r2SCAN predicts that YMgPt2Ga4 [#38] has a lightness in the CIE L*a*b* color space of 79, an a* coordinate in CIELAB color space of -2, a CIELAB yellow-blue coordinate b* of 5 and a CIE 1976 a,b chroma of 5.
r2SCAN predicts that Sr2RhAl3 [#194] has a lightness in the CIE L*a*b* color space of 77, an a* coordinate in CIELAB color space of -4, a CIELAB yellow-blue coordinate b* of 0.00 and a CIE 1976 a,b chroma of 4.
r2SCAN gives LiSc2MgHg4 [#166] a lightness in the CIE L*a*b* color space of 73, an a* coordinate in CIELAB color space of 6, a CIELAB yellow-blue coordinate b* of -9 and a CIE 1976 a,b chroma of 11.
r2SCAN gives Sc5Ru6Sn [#65] a lightness in the CIE L*a*b* color space of 70, an a* coordinate in CIELAB color space of -3, a CIELAB yellow-blue coordinate b* of -3 and a CIE 1976 a,b chroma of 4.
r2SCAN gives Rh3PdIn4 [R-3m] a lightness in the CIE L*a*b* color space of 73, an a* coordinate in CIELAB color space of 4, a CIELAB yellow-blue coordinate b* of 8 and a CIE 1976 a,b chroma of 9.
r2SCAN gives HfCo4Ni [#216] a lightness in the CIE L*a*b* color space of 80, an a* coordinate in CIELAB color space of 3, a CIELAB yellow-blue coordinate b* of -2 and a CIE 1976 a,b chroma of 3.
r2SCAN predicts that Y5Zn4Al [#123] has a lightness in the CIE L*a*b* color space of 77, an a* coordinate in CIELAB color space of 1, a CIELAB yellow-blue coordinate b* of 0.00 and a CIE 1976 a,b chroma of 1.
r2SCAN predicts that La2MgRh3As4 [#115] has a lightness in the CIE L*a*b* color space of 68, an a* coordinate in CIELAB color space of 1, a CIELAB yellow-blue coordinate b* of -3 and a CIE 1976 a,b chroma of 3.
r2SCAN predicts that V2GaN [R3m] has a lightness in the CIE L*a*b* color space of 74, an a* coordinate in CIELAB color space of 0.00, a CIELAB yellow-blue coordinate b* of 1 and a CIE 1976 a,b chroma of 1.
r2SCAN gives Rh8Pd [I4/mmm] a lightness in the CIE L*a*b* color space of 92, an a* coordinate in CIELAB color space of 0.00, a CIELAB yellow-blue coordinate b* of 3 and a CIE 1976 a,b chroma of 3.
r²SCAN+rVV10 gives In2Sn2Bi [#164] a lightness in the CIE L*a*b* color space of 94, an a* coordinate in CIELAB color space of 0.00, a CIELAB yellow-blue coordinate b* of -1 and a CIE 1976 a,b chroma of 1.
r2SCAN gives TiNbPdCu [#99] a lightness in the CIE L*a*b* color space of 81, an a* coordinate in CIELAB color space of 0.00, a CIELAB yellow-blue coordinate b* of 3 and a CIE 1976 a,b chroma of 3.